Formula & Symmetry & Case & Theory & Remark & Density of states N(E) averaged over approximately E_F ± 0.4 eV [states/eV per atom] \\
\hline
SrRhGeSi2 & I4mm, #107 & - & vdW-DF3-opt1 & - & 0.381 \\
La2H5 & I41/amd, #141 & neutral hydrogen interstitial, 28-site supercell & mBEEF & - & 0.151 \\
BaPt2In & P63/mmc, #194 & - & DFT (r2SCAN) & doubtful & 0.364 \\
Ti6ZnGa & Pm-3 & - & DFT-LDA & - & 1.193 \\